Calculated properties

amorphous In-Ga-Zn oxide (In:Ga:Zn = 1:3:2), Ga atom (bonded to 5 O; to 4 O without the defect; 2.73 Å from the defect) at interstitial H (charge -1; as a hydroxyl; nearest metals Zn at 2.7 Å, Ga at 2.7 Å, Ga at 2.9 Å, In at 2.9 Å and Ga at 3.2 Å)
functional: LAK on r2SCAN geometries
remark: such values missed their lab check; a learned potential made the glass; metals trap two of the electrons, and in HSE06 such forms are almost never as stable as charge +1
quadrupole coupling C_Q of ⁷¹Ga: -10.1 MHz

Ga2O3 in the amorphous state, Ga atom (bonded to 4 O; 3.98 Å from the defect) at interstitial H (charge -1; as H on metal; nearest metals Ga at 1.6 Å, Ga at 2.0 Å, Ga at 3.1 Å, Ga at 3.6 Å and Ga at 3.6 Å)
functional: r²SCAN
remark: such values missed their lab check; a learned potential made the glass; usually not the lowest form at this charge
quadrupole coupling C_Q of ⁷¹Ga: -11.6 MHz
field-gradient asymmetry η: 0.32

non-crystalline In–Ga–Zn oxide with [In]:[Ga]:[Zn] = 2:3:1, Ga atom (bonded to 4 O at 1.83 to 1.86 Å) (the highest in coupling of 3 such), quenched, defect-free, sample ID 7
functional: r2SCAN with semicore states
remark: such values missed their lab check; a learned potential made the glass; the sign means little, as η is near 1
quadrupole coupling C_Q of ⁷¹Ga: -17.0 MHz

amorphous Ga-Zn oxide (Ga:Zn = 2:1), Ga atom (bonded to 4 O; 3.82 Å from the defect) at interstitial H (charge +1; as a hydroxyl; nearest metals Zn at 2.4 Å, Zn at 2.5 Å, Ga at 2.6 Å, Zn at 2.7 Å and Ga at 3.0 Å)
functional: r²SCAN
remark: such values missed their lab check; a learned potential made the glass; includes a lasting rearrangement of the glass
quadrupole coupling C_Q of ⁷¹Ga: -12.9 MHz
field-gradient asymmetry η: 0.36

amorphous ternary oxide containing gallium and zinc in a mole ratio of 1 to 1, Ga atom (bonded to 4 O; 3.61 Å from the defect) at interstitial H (charge -1; as H on metal; nearest metals Zn at 1.7 Å, Zn at 1.7 Å, Zn at 3.2 Å, Ga at 3.3 Å and Ga at 3.3 Å)
functional: HSE06 on r2SCAN geometries
remark: such values missed their lab check; a learned potential made the glass; usually not the lowest form at this charge
quadrupole coupling C_Q of ⁷¹Ga: -13.9 MHz

amorphous In-Ga oxide (In:Ga = 1:1), Ga atom (bonded to 5 O; 2.52 Å from the defect) at interstitial H (charge +1; as a hydroxyl; nearest metals In at 2.5 Å, Ga at 2.5 Å, Ga at 2.7 Å, Ga at 3.1 Å and Ga at 3.1 Å)
functional: LAK on r2SCAN geometries
remark: such values missed their lab check; a learned potential made the glass; includes a lasting rearrangement of the glass
quadrupole coupling C_Q of ⁷¹Ga: -13.4 MHz

amorphous Ga-Zn oxide (Ga:Zn = 5:1), Ga atom (bonded to 4 O; 2.58 Å from the defect) at interstitial H (charge +1; as a hydroxyl; nearest metals Ga at 2.3 Å, Ga at 2.4 Å, Ga at 2.6 Å, Zn at 2.6 Å and Ga at 3.1 Å)
functional: r²SCAN
remark: such values missed their lab check; a learned potential made the glass
quadrupole coupling C_Q of ⁷¹Ga: 14.1 MHz
field-gradient asymmetry η: 0.48

amorphous ternary oxide containing indium and gallium in a mole ratio of 1 to 5, Ga atom (bonded to 4 O; 3.61 Å from the defect) at an O vacancy holding two H (charge +2; as one H on metal and a hydroxyl; the missing O was bonded to 1 In and 2 Ga; nearest metals Ga at 1.8 Å, Ga at 1.9 Å, In at 2.5 Å, Ga at 3.2 Å and Ga at 3.6 Å)
functional: r²SCAN
remark: such values missed their lab check; a learned potential made the glass
quadrupole coupling C_Q of ⁷¹Ga: 24.9 MHz
field-gradient asymmetry η: 0.36